When the Ti2N2O(010) surface (Cmc2_1, orthorhombic) (12.1 Å film) is calculated with PW91, the computed min. direct gap is 1.985 eV.

When a neutral Si vacancy defect (site 3 of 5) in W3GeSi5 (Cm, monoclinic) (27-atom cell) is calculated with DFT (PBE), the average outward displacement of the defect's nearest neighbors is -0.028 Å and the maximum displacement of a host atom from its unrelaxed position is 0.143 Å.

We ran DFT (PBEsol) on Al4PSb2As (I-4, tetragonal) and found that its effective mass of electrons is 0.31 m_0.

When CdZn2O3 (R3, rhombohedral) is calculated with r2SCAN meta-GGA, the direction-averaged hole mass mh (harmonic mean) is 0.394 m_0.